First-principles data

formula, symmetry, system, method, remark, result, experiment
CrFe₁₁Si₄ (chromium iron silicide), "P4mm, No. 99", -, r2SCAN, -, calculated density 7.22 g/cc; energy above the lowest-energy combination of other phases 66 meV atom⁻¹; energy of cohesion 4.74 eV atom⁻¹; DOS(EF) 0.58 per eV per atom, -
orthorhombic Gd₂TiO₅, -, "(100) slab, on: anion", r2SCAN+U, -, adsorption energy of atomic hydrogen on a surface anion -0.04 eV, -
CuIn₂₄As₇Te₂₄, "P1, No. 1", -, HSE06, -, calculated electronic band gap 0.36 eV, -
intermetallic Ca₃Au, "Pnma, No. 62", (031) slab, r2SCAN, -, vacuum work function 2.94 eV, -
GeSb₂Te₄ (GST124), "R3m, No. 160", (11-20) slab, r2SCAN+D4, -, E_surf 0.46 J m-2, -
MgZn₄S₅ (magnesium zinc sulfide), "I-4, No. 82", -, r2SCAN, -, calculated density 3.67 g/cc; energy above the lowest-energy combination of other phases 13 meV atom⁻¹; energy of cohesion 3.34 eV atom⁻¹, -
Sc₆SeS₅, "C2/m, No. 12", (131) slab, r2SCAN+rVV10, -, E_surf 0.79 J m-2, -
Ca7Sn3O2, Cmmm, temperature: 1200, "PET-MAD, by classical dynamics at 300 K", -, linear thermal expansivity at 300 K by molecular dynamics using a universal machine-learned force field 17.8 ppm/°C, -
SnGe₂Si, "I-42d, No. 122", (211) slab, r2SCAN, may be polar, E_surf 1.09 J m-2, -
Zn₃W₂O₉ (zinc tungsten oxide), "P2₁/m, No. 11", -, HSE06, -, magnetic moment 0.00 Bohr magnetons per atom, -
SnTe, Pnma, -, r2SCAN+rVV10, -, calculated density 6.31 g/cc; energy above the lowest-energy combination of other phases 14 meV atom⁻¹; energy of cohesion 3.22 eV atom⁻¹, "SnTe (Fm-3m): cohesive energy 568 kJ/mol (heats of formation); SnTe (cubic, Fm-3m): density 6.5 g/cm³ (298 K)"
ZnS (zinc sulfide), "P6₃mc, No. 186", (11-21) slab, r2SCAN+rVV10, -, E_surf 0.74 J m-2, -
chalcopyrite magnesium germanium arsenide, -, "gap: HSE06, wavelength: 589, thickness: 500", r2SCAN with independent particles and HSE06's gap, -, spread in the absorption edge across light polarizations 0.22 eV; α at λ = 589 nm 4.41 per μm; photovoltaic efficiency limit for an absorber thickness of 500 nm 26.4 %; ion-clamped dielectric constant within the independent-particle approximation (IPA) 9.78, -
CaTeO₃ (calcium tellurite), "Pnma, No. 62", -, HSE06, -, calculated Eg^dir 4.71 eV, -
Sc5ZrN4, C2/m, (001) surface, r2SCAN+rVV10, -, vacuum work function 3.60 eV, -
HgGa4As4S, I-4, -, HSE06, -, calculated electronic band gap 0.89 eV, -